Computed values

Y4Ni8AlGaGe6 in I-42m, no. 121 | LDA (remark: doubtful: it includes the strain energy of another functional's geometry) | ΔH_mix relative to Y2Ni4GaGe3 (P-4m2) and Y2Ni4AlGe3 (P-4m2) -0.690 meV atom⁻¹